Calculated properties

| crystal | system | functional | remark | molecular adsorption energy (negative if bound) [eV] |
|---|---|---|---|---|
| a-InGaZnO4 with a surface OH coverage of 6.9 per nm² | tetrakis(dimethylamido)hafnium adsorbed on a full inhibitor layer of butanethiol (bound by BuSH + OH* → C4H9S* + H2O; 5.2 per nm²), less one molecule per cell,, in-plane cell area 1.16 nm² | rev-vdW-DF2//r2SCAN+rVV10 | not checked against measurements; one patch of a glass that a learned potential made; the slab has a lower form | -0.49 |